Computed values

Calculations on interstitial Ti in zinc-blende GaAs in F-43m with r²SCAN with HSE06 band edges (remark: a lower state may be missing; such peaks were too low in GaN) yield a vertical emission energy for radiative electron capture by the +2 state of 0.81 eV.
Calculations on V<sub>O</sub> in hexagonal germanium dioxide (charge +2, atom: O with 3 Ge at 1.87 to 1.93 Å, 1.9 Å from the defect) with HSE06 ΔSCF on r²SCAN geometries (remark: such values missed their lab check) yield an E<sub>B</sub>(O 1s) − E<sub>B</sub>(O 1s, perfect crystal) of 2.53 eV.
Calculations on the reaction O-H* + WCl5 → O-WCl4* + HCl (first ligand exchange) on hydroxylated α-Al<sub>2</sub>O<sub>3</sub>(0001) surface (15.3 bridging OH nm⁻²) (1.37 nm² slab cell) with RPBE//r²SCAN+rVV10 (remark: not checked against measurements) yield an adsorption energy prior to reaction, negative for binding of -0.15 eV and a reaction energy from separated reactants to separated products of -0.38 eV.
With r²SCAN+rVV10 on rescaled r²SCAN geometries, we obtain for B trapped at a vacancy in Rh in Fm-3m (vacancies in equilibrium, under 1 bar each of B2H6 and H2, if no compound forms) (remark: not checked against measurements; beyond the dilute limit, so only a formal value) a base-10 logarithm of the solid solubility of boron at 400 °C in atoms per matrix atom of -0.9 and a base-10 logarithm of the solid solubility of boron at 800 °C in atoms per matrix atom of 1.9.
Calculations on the reaction MnOBr(g) + e⁻ → MnBr(g) + O⁻(g) with r²SCAN-D4//ωB97X-D3(BJ) (remark: not checked against measurements) yield an E<sub>th</sub> (thermochemical, 0 K) of 2.76 eV.
Calculations on one impact of a neutral 8 eV He atom on bare W(100) (incident along the normal, on a line that passes 1.65 Å from W at the top and 1.80 Å from W at the top, slab at 0 K, depths below the host's highest atom, negative above it) with r²SCAN molecular dynamics (remark: one trajectory, not a mean) yield a ΔE<sub>pot</sub> at 89.6 fs of 0.47 eV.
Calculations on the (C<sub>Si</sub>–F<sub>O</sub>) defect complex in alpha-quartz silica in P3<sub>2</sub>21 (charge state +1, C1 symmetry) with RPBE at r²SCAN's lattice yield an average C–O bond length over 3 bonds to the defect C of 1.293 Å and a d(F–Si) at the defect of 1.605 Å.
Calculations on a parallel-plate capacitor of wurtzite-type Al<sub>0.67</sub>Sc<sub>0.33</sub>N(0001) with both Al(111) plates grounded (8 cation planes thick, ordered alloy with zigzag chains of the rarer cation, fcc Al strained to fit the film, abrupt single-domain model, with 1 N added for each outermost cation at its top interface, polarized away from the top interface) with r²SCAN+rVV10 (remark: not checked against measurements; an electrode reconstructed; an electrode reconstructed in the reference capacitor) yield a shift in the top-electrode electron injection barrier, referenced to the stoichiometric interface of 0.54 eV.
With ωB97M-V//ωB97X-D3(BJ), we obtain for gaseous TaCl(OMe) (name: chloro(methoxo)tantalum) (remark: a ground state's spin is unsure) a Ta 6s contribution to the orbital occupied by the extra electron at the optimized anion geometry of 66 %, a Ta 5d contribution to the orbital occupied by the extra electron at the optimized anion geometry of 27 %, an added-electron orbital character not attributable to occupied free-atom shells (geometry-optimized anion) of 6 % and an rms radius of the anion orbital holding the extra electron after geometry relaxation of 2.3 Å.
With r²SCAN+rVV10, we obtain for ZrO<sub>2</sub> (polar orthorhombic Pca2₁) doped with Y on 6.25% of the cation sublattice and charge-balanced by vacancies on 1.56% of O sites (film orientation (111), biaxial strain -1%, one Zr<sub>30</sub>Y<sub>2</sub>O<sub>63</sub> SQS, switching path: uniform, polar ↔ spacer layer swap) a mean anion displacement between the two polarization states, relative to the cations of 0.542 Å and an anion effective charge Z<sub>eff</sub> averaged over its displacement of -1.98 e.
With DD-PBE0, we obtain for O_i in a-In-Zn-O (In:Zn = 1:3) (at a site where it rests at charge 0 as a peroxide ion, with O bonded to Zn at 1.94 Å, Zn at 2.09 Å, In at 2.42 Å, and O bonded to Zn at 2.01 Å, In at 2.16 Å, Zn at 2.50 Å) (remark: a learned potential made the glass; not checked against measurements, and a related check on crystals missed; one site in one model) a (0/2−) charge transition level below the CBM of 0.67 eV and a (0/2−) charge transition level above the VBM of 2.01 eV.
With HSE06 on r²SCAN geometries, we obtain for a Zn atom (bonded to 4 O; 3.46 Å from the defect) at an O vacancy (charge +2; the missing O was bonded to 2 In and 1 Zn; nearest metals In at 2.2 Å, Zn at 2.5 Å, Ga at 2.9 Å, In at 3.4 Å and Zn at 3.5 Å) in InGaZnO<sub>4</sub> quenched into the amorphous state at 3 K ps⁻¹ (remark: such values missed their lab check; a learned potential made the glass) a ⁶⁷Zn quadrupole coupling C_Q (eQV_zz/h) of -30.7 MHz.